Sc₄TeSe₅ in No. 5 | r2SCAN meta-GGA | median optical excitation energy 3.724 eV